Calculated properties

Within CCSD(T)//ωB97X-D3(BJ), the gas-phase dissociative electron attachment e⁻ + Sn(O2CH)2 → Sn(O2CH) + O2CH⁻ (remark: not checked against measurements) is found to have a thermochemical threshold energy at 0 K of 0.84 eV.

the gas-phase ion-pair formation e⁻ + VH(OEt)3 → V(OEt)3⁺ + H⁻ + e⁻ was studied in ωB97M-V//ωB97X-D3(BJ) (remark: not checked against measurements), where its thermochemical threshold energy at 0 K equals 7.95 eV.

Within ωB97M-V//ωB97X-D3(BJ), the gas-phase dissociative ionization e⁻ + SeMe(OtBu) → SeMe + OtBu⁺ (rearranged) + 2 e⁻ (remark: not checked against measurements) is found to have a thermochemical threshold energy at 0 K of 8.08 eV.

neutral loss of PH₃ on electron ionization of gaseous TaCl₅(PH₃) (products: TaCl₅⁺ + PH₃ + 2 e⁻) was studied in CCSD(T)//ωB97X-D3(BJ) (remark: not checked against measurements), where its thermochemical threshold energy at 0 K equals 10.97 eV.

Within CCSD(T)//ωB97X-D3(BJ), the gas-phase dissociative electron attachment e⁻ + AsMe2(OSiMe3) → AsMe2⁻ + OSiMe3 (remark: not checked against measurements) is found to have a thermochemical threshold energy at 0 K of 3.17 eV.

Within ωB97M-V//ωB97X-D3(BJ), the reaction WCl₅(thf)(g) + e⁻ → WCl₄(thf)(g) + Cl⁻(g) (thf: tetrahydrofuran) (remark: not checked against measurements) is found to have a thermochemical threshold energy at 0 K of -0.94 eV.

Within PBE0-D3(BJ)//ωB97X-D3(BJ), the gas-phase dissociative electron attachment e⁻ + Mg(EtCp)(NH2) → Mg(EtCp) + NH2⁻ (remark: not checked against measurements) is found to have a thermochemical threshold energy at 0 K of 2.85 eV.

Within PBE0-D3(BJ)//ωB97X-D3(BJ), the gas-phase dissociative ionization e⁻ + P(NH2)(NHtBu)2 → P(NHtBu)2 + NH2⁺ + 2 e⁻ (remark: not checked against measurements) is found to have a thermochemical threshold energy at 0 K of 14.39 eV.

the electron-induced ion-pair dissociation of gaseous Cr(C₆H₆)(CO)₃ into C₆H₆⁺ and Cr(CO)₃⁻ was studied in B2GP-PLYP-D3(BJ)//ωB97X-D3(BJ) (remark: not checked against measurements; the double hybrid and the other functionals disagree; a ground state's spin is unsure), where its thermochemical threshold energy at 0 K equals 12.42 eV.

the gas-phase dissociative electron attachment e⁻ + SeMe(tBu) → SeMe + tBu⁻ was studied in PBE0-D3(BJ)//ωB97X-D3(BJ) (remark: not checked against measurements), where its thermochemical threshold energy at 0 K equals 2.59 eV.

the gas-phase dissociative ionization e⁻ + SeCl(NMe2) → SeCl + NMe2⁺ (rearranged) + 2 e⁻ was studied in r2SCAN-D4//ωB97X-D3(BJ) (remark: not checked against measurements), where its thermochemical threshold energy at 0 K equals 8.17 eV.

Within PBE0-D3(BJ)//ωB97X-D3(BJ), the gas-phase dissociative electron attachment e⁻ + Zr(OMe)4(NCMe) → Zr(OMe)3(NCMe) + OCH3⁻ (NCMe: acetonitrile) (remark: not checked against measurements) is found to have a thermochemical threshold energy at 0 K of 2.46 eV.

Within ωB97M-V//ωB97X-D3(BJ), the gas-phase dissociative electron attachment e⁻ + VH(NHMe)3 → VH(NHMe)2⁻ + NHMe (remark: not checked against measurements; unsure, as CCSD(T) disagrees) is found to have a thermochemical threshold energy at 0 K of 2.28 eV.

the gas-phase dissociative electron attachment e⁻ + NbCl4(NEtMe) → NbCl4 + NEtMe⁻ was studied in ωB97M-V//ωB97X-D3(BJ) (remark: not checked against measurements), where its thermochemical threshold energy at 0 K equals 1.80 eV.

Within CCSD(T)//ωB97X-D3(BJ), the gas-phase dissociative electron attachment e⁻ + Si(CH2SiMe3)Cl3 → Si(CH2SiMe3)Cl2 + Cl⁻ (remark: not checked against measurements) is found to have a thermochemical threshold energy at 0 K of 1.26 eV.

the gas-phase dissociative ionization e⁻ + Zr(OMe)3(OSiMe3) → Zr(OMe)2(OSiMe3)⁺ (rearranged) + OCH3 + 2 e⁻ was studied in ωB97M-V//ωB97X-D3(BJ) (remark: not checked against measurements), where its thermochemical threshold energy at 0 K equals 10.51 eV.

the fragmentation of an isolated Cr(CO)₄(PH₃) molecule into Cr(CO)₃(PH₃)⁻ and CO upon electron attachment was studied in r2SCAN-D4//ωB97X-D3(BJ) (remark: not checked against measurements; the double hybrid and the other functionals disagree), where its thermochemical threshold energy at 0 K equals 0.42 eV.

Within r2SCAN-D4//ωB97X-D3(BJ), the gas-phase dissociative ionization e⁻ + SbMe2(NiPr2) → SbMe(NiPr2) + CH3⁺ + 2 e⁻ (remark: not checked against measurements) is found to have a thermochemical threshold energy at 0 K of 12.35 eV.

the gas-phase dissociative ionization e⁻ + Hf(SiH3)(NMe2)3 → Hf(NMe2)3⁺ + SiH3 + 2 e⁻ was studied in PBE0-D3(BJ)//ωB97X-D3(BJ) (remark: not checked against measurements), where its thermochemical threshold energy at 0 K equals 8.30 eV.

the gas-phase ion-pair formation e⁻ + TaCl4(Me-amd) → TaCl4⁺ + Me-amd⁻ + e⁻ (Me-amd: N,N'-dimethylacetamidinato) was studied in r2SCAN-D4//ωB97X-D3(BJ) (remark: not checked against measurements), where its thermochemical threshold energy at 0 K equals 9.39 eV.

the gas-phase dissociative ionization e⁻ + AsCl2(OiPr) → AsCl2⁺ + OiPr + 2 e⁻ was studied in CCSD(T)//ωB97X-D3(BJ) (remark: not checked against measurements), where its thermochemical threshold energy at 0 K equals 12.00 eV.

Within PBE0-D3(BJ)//ωB97X-D3(BJ), the gas-phase dissociative electron attachment e⁻ + SiCl₃(hfac) → SiCl₃ + hfac⁻ (hfac: hexafluoroacetylacetonato) (remark: not checked against measurements) is found to have a thermochemical threshold energy at 0 K of 0.00 eV.

Within ωB97M-V//ωB97X-D3(BJ), the gas-phase dissociative electron attachment e⁻ + Hf(NMe2)3(NSi2H6) → Hf(NMe2)2(NSi2H6) + NMe2⁻ (remark: not checked against measurements) is found to have a thermochemical threshold energy at 0 K of 3.72 eV.

the gas-phase dissociative electron attachment e⁻ + Ti(MeCp)H3 → Ti(MeCp)H2 + H⁻ was studied in B2GP-PLYP-D3(BJ)//ωB97X-D3(BJ) (remark: not checked against measurements), where its thermochemical threshold energy at 0 K equals 1.93 eV.